Calculated properties

Al2BaGe2La (P-3m1) was studied in r2SCAN meta-GGA, where its aluminum 3p occupation number per atom equals 2.2, its centre of gravity of the occupied Al 3p states with respect to the Fermi energy equals -3.28 eV, its germanium 4s occupation number per atom equals 1.3, its centre of gravity of the occupied Ge 4s states with respect to the Fermi energy equals -9.27 eV, its germanium 4p occupation number per atom equals 3.3 and its centre of gravity of the occupied Ge 4p states with respect to the Fermi energy equals -2.97 eV. AuCu3Y4 (Pmm2) was studied in r2SCAN meta-GGA, where its mean atomic volume equals 22.2 Å3/atom. Within r2SCAN+rVV10, LaIn4SnS8 (R3m) is found to have a ΔHf of -0.92 eV atom⁻¹. Within r2SCAN meta-GGA, Hg2WO4 (C2/c) is found to have an energy above the hull (EAH) of 0.0 meV/atom, a cohesive energy Ec of 4.39 eV atom⁻¹, a crystal density of 9.39 g/cm³ and a formation energy per atom including spin-orbit coupling of -1.483 eV atom⁻¹. When Hg2WO4 (phase not stated) is measured, the formation enthalpy is -958 kJ/mol (298 K).